With MGGAC, we obtain for cubic Xe (Im-3m) ([001]–[110] shear strain: +3.6%) an average electron effective mass of 0.48 m₀.

Calculations on rhombohedral Ag3GeF7 (R3m) (in the Ag3TiF7 lattice) with HSE06+BSE yield a binding energy of the first direct exciton of 0.942 eV.

Experiment gives unstrained Tl2Cu2CaBa2O8 (I4/mmm) a density of 7.46 g/cm³. Experiment gives unstrained Tl2Cu2CaBa2O8 (Tl2212, I4/mmm) a = 3.856, c = 29.26 Å (oxygen content 8+δ). With DFT (r2SCAN), we obtain for tetragonal Tl2Cu2CaBa2O8 (I4/mmm) (under uniaxial strain of +0.8% in the [100] direction) a unit-cell parameter c of 29.94 Å, a calculated density of 7.301 g/cm³, a mean nearest-neighbour distance of 2.107 Å, a shortest bond length from Cu to its first coordination sphere of 1.918 Å, a longest Cu bond length in the first coordination shell of 1.939 Å and a mean transverse strain ε_trans of -0.243 %.

Calculations on LaCdPS (R-3m) with DFT (r2SCAN) yield a formation enthalpy of -1.39 eV per atom.